Calculated properties

Pb2STe (space group P-1), neutral S vacancy, 32-atom cell, from the pure elements by HSE06 hybrid DFT (remark: doubtful: it includes the strain energy of another functional's geometry) => formation energy 2.15 eV
Ga3B4P7 (space group I-4m2), Ge substituting for Ga (site 2 of 2), 16.7% Ge by HSE06 hybrid DFT => theoretical widest band gap in the vicinity of the Fermi level 0.560 eV, theoretical energy of the lowest unoccupied state relative to the highest occupied state 0.000 eV
Ir2PdSn4 intermetallic (space group R-3m) by SevenNet-l3i5 (machine-learned potential) => heat of formation -0.31 eV/atom
antiperovskite Ca3SnO (space group Pm-3m), As substituting for Sn, 1 in 8 by HSE06 hybrid DFT (remark: doubtful) => net magnetic moment of the simulation cell (spin only) 1.002 μ_B
Ni9SiSb2 (space group P4/mmm), neutral Ni on the Sb site, supercell size: 48 atoms, reference: pure elements by r2SCAN meta-GGA => formation energy 0.57 eV
Ni2CuIn2 intermetallic (space group P3m1) by HSE06 hybrid DFT (remark: doubtful: it includes the strain energy of another functional's geometry) => heat of formation -0.10 eV/atom
manganese cobalt silicide (Mn3Co4Si) (space group I4/mmm) by DFT (PBEsol) => cell parameter a 3.952 Å, lattice constant c 11.20 Å
Eu2PBr (space group R-3m), (11-20) surface, 8.4 Å film by DFT (PBEsol) => net magnetic moment μ 3.50 μ_B/atom
MnAl2 intermetallic (space group Fddd), (010) slab, film thickness 9.8 Å by DFT-LDA => net magnetic moment μ 0.55 μ_B/atom
Ir29PtAl6 (space group Cmmm) by r2SCAN+SOC => density of states N(E) averaged over approximately E_F ± 0.4 eV 0.803 states/eV per atom
Ag3NO3Se (space group R3c), Ca at the Ag position, on 1 of 12 sublattice sites by HSE06 hybrid DFT (remark: doubtful: it includes the strain energy of another functional's geometry) => substitutional energy -3.87 eV
ZrHfN2O (space group I4mm), (100) slab, film thickness 6.0 Å by DFT (PBEsol) => conduction band minimum below the vacuum level 2.36 eV
Rb2GeClBr3 (space group Immm), (100) slab, film thickness 10.3 Å by HSE06 hybrid DFT => surface energy σ 0.09 J/m2
Mn2Al (space group I4/mmm) by HSE06 hybrid DFT (remark: doubtful: the k-mesh, or the interpolation on it, may be too coarse) => density of states N(E) averaged over approximately E_F ± 0.4 eV 0.666 states/eV per atom
YPd5Si (space group P4/mmm), Cu substituting for Pd (12-fold site), 1 in 20 by rMS-RPBEl => density of states N(E) averaged over approximately E_F ± 0.4 eV 0.175 states/eV per atom
Hf4ZnInC2 (space group P-6m2) by PET-MAD-S 1.6 (machine-learned potential) => heat of formation -0.76 eV/atom